Formula  Space group  Case  Method  Remark  Result
clean Si(001)-2×1, strained by −1.5% in its plane  -  reaction Sb (second layer) + Si (top layer) → Sb (top layer) + Si (second layer) (direct exchange between the top two layers; the two bonded atoms swap places directly, with no adatom or vacancy to help), 2.29 nm² cell  HSE06-D3(BJ)//r²SCAN+rVV10  not checked against measurements; its electronic state is in doubt  forward reaction barrier, Ea,fwd 0.87 eV; reverse barrier height Eb,rev 2.07 eV
gaseous Ti(NH2)3(NMe2)  -  name: triamido(dimethylamido)titanium  binary-encounter-Bethe (BEB) theory on Hartree-Fock orbitals with an ωB97M-V threshold  not checked against measurements; Hartree-Fock's electronic state may differ from DFT's  electron-impact total ionization cross section (TICS) at 70 eV 19.1 Å²; electron-impact total ionization cross section (TICS) at 100 eV 18.8 Å²; electron-impact total ionization cross section (TICS) at 200 eV 15.2 Å²; electron-impact total ionization cross section (TICS) at 500 eV 9.05 Å²; electron-impact total ionization cross section (TICS) at 1000 eV 5.52 Å²
wurtzite AlN co-doped with Ca (8.33% of cation sites) and Hf (8.33% of cation sites)  -  fully relaxed Al40Ca4Hf4N48 supercell, one special quasi-random structure  HSE06  this method missed its lab check  computed E_gap (counting any defect levels) 3.7 eV
Br-adsorbed Ir(111) (θ = 1.3 Br/nm², initially adsorbate-free surface)  -  0.76 nm² surface cell  RPBE//r²SCAN+rVV10  r2SCAN+rVV10 missed its lab check on level shifts  Φ 4.92 eV; Δφ vs. the unmodified surface -0.44 eV
InGaZnO4 quenched into the amorphous state at 3 K ps⁻¹  -  Zn atom (neighbours O at 1.82, 1.91 and 1.98 Å; nearest metal Ga at 2.78 Å; 2.32 Å from the defect) at an O vacancy (charge +2; the missing O was bonded to 1 In, 1 Ga and 1 Zn; nearest metals Ga at 2.2 Å, In at 2.3 Å, Zn at 2.3 Å, Zn at 2.7 Å and Zn at 3.2 Å)  r²SCAN  such values missed their lab check; a learned potential made the glass  zinc-67 quadrupolar coupling C_Q 50.4 MHz; electric field gradient asymmetry parameter 0.62
As substituting for Si at the (211) twin boundary in C11b WSi2  -  substituting on the most open Si site, one solute atom per 0.85 nm²  r²SCAN  not checked against measurements  E_seg vs. substitutional solute in bulk WSi2 (E_seg < 0: segregation favored) -0.65 eV
RuO3 adsorbate on Ru(0001)  -  -  rev-vdW-DF2  this method missed its lab check  energy of adsorption (negative = exothermic) -4.93 eV; ΔEf (vs. Ru(s), H2O(g), H2(g)) 1.12 eV
elementary step CH3CH2OH* + Cl* → CH3CH2O* + HCl* on Mo(110)  -  -  RPBE//rev-vdW-DF2  -  activation energy relative to the separately adsorbed reactants 1.43 eV
nitrided SiO2 layer on (001)-oriented Si  -  Si atom (bonded to 3 O at 1.60 to 1.63 Å and 1 Se at 2.22 Å; bonded to the added Se; 2.2 Å into the amorphous SiO2 from the interface) at an N dangling bond (backed by two Si) with Se in place of the N (charge 0; 2.1 Å into the amorphous SiO2 from the interface) in a stack  HSE06  one small model of the interface  ground-state IAO charge of Si 1.57 e
periclase (magnesium monoxide)  -  oxygen monovacancy (V_O), q = +2, defect density 1×10²⁰ cm⁻³, without phonon-carrier scattering  HSE06 (partly with r²SCAN force constants) + T-matrix and Boltzmann transport  the same calculation in r2SCAN missed its lab check on dopants that give free carriers; the defect's scattering is probably a little low; a lower structure may have been missed; this charge state may not be the stable one  κph at T = 200 K 65.2 W/m·K; κph at T = 400 K 32.9 W/m·K; κph at T = 600 K 21.6 W/m·K
α-cristobalite SiO2(101) with 2.4 OSiMe3 and 2.4 OH per nm²  -  Cl atom (bonded to Ta; Cl-Ta 2.26 Å) of intact adsorbed TaCl5, coverage 0.61 per nm²  HSE06 ΔSCF on r²SCAN+rVV10 geometries  its lab check passed, but had no case like this; one of several forms of this termination  Cl 2p3/2 binding energy (referenced to the vacuum level of the adsorbate-free surface, calibrated to one measured line) 204.70 eV
bare W(110)  -  reaction Ta(NtBu)(NMe2)3 → C10H26N4Ta* + H* (by C-H scission; Ta(NtBu)(NMe2)3 = (tert-butylimido)tris(dimethylamido)tantalum) at a full inhibitor layer of butanethiol (bound by BuSH → C4H9* + S* + ½ H2; 2.7 per nm²), less one molecule per cell,, 1.48 nm² cell, gas at 10 Pa  transition-state theory on r²SCAN+rVV10  not checked against measurements; an unconfirmed saddle; assumes that the H is carried off; the inhibitors move aside, over an unknown barrier; with estimated vibrations  log10 of the net turnover frequency in s⁻¹ at 150 °C, neglecting competing reactions -0.9; log10 of the net turnover frequency in s⁻¹ at 250 °C, neglecting competing reactions -2.1; log10 of the net turnover frequency in s⁻¹ at 350 °C, neglecting competing reactions -2.8
amorphous HfO2 with 6.7 OH per nm²  -  reaction [C6H5S]* + HfCl4 → Cl* + [C6H5S]HfCl3 at a full inhibitor layer of benzenethiol (bound by PhSH + OH* → C6H5S* + H2O; 4.2 per nm²), 1.19 nm² cell, gas at 10 Pa  transition-state theory on optB88-vdW//r²SCAN+rVV10  not checked against measurements; in the adsorbed product the ligand only bridges to the surface; one patch of a glass that a learned potential made; other bonds change too; with estimated vibrations  log10 of the net turnover frequency in s⁻¹ at 150 °C, neglecting competing reactions -3.5; log10 of the net turnover frequency in s⁻¹ at 250 °C, neglecting competing reactions -3.1; log10 of the net turnover frequency in s⁻¹ at 350 °C, neglecting competing reactions -2.8
gas-phase ligand exchange Ru(C2H5)Cp(CO)2 + Al(CH3)3 → Ru(CH3)Cp(CO)2 + Al(C2H5)(CH3)2  -  -  transition-state theory with Eckart tunneling on ωB97M-V//ωB97X-D3(BJ)  not checked against measurements; a lower saddle may exist  log10(k∞/cm³ molecule⁻¹ s⁻¹) at 100 °C -35.7; log10(k∞/cm³ molecule⁻¹ s⁻¹) at 200 °C -31.5; log10(k∞/cm³ molecule⁻¹ s⁻¹) at 300 °C -28.8; log10(k∞/cm³ molecule⁻¹ s⁻¹) at 400 °C -26.8
lithium metaniobate  R3c  LiNbO3 prototype, [2-1-13] tensile loading, all other stresses zero  r²SCAN  -  stiffness of the softest long-wavelength acoustic mode at a tensile strain of 7.5% 17.8 GPa
anatase TiO2  I41/amd  interstitial W, in the growth that favours it most, with chemical potentials relative to the elements of 0 eV for W  r²SCAN with HSE06 band edges  a lower state may be missing; an unsure finite-size correction; not checked against measurements  formation energy at the VBM for charge state +6 -15.60 eV; formation energy at the VBM for charge state +5 -13.11 eV; defect formation enthalpy with the Fermi energy at midgap -4.71 eV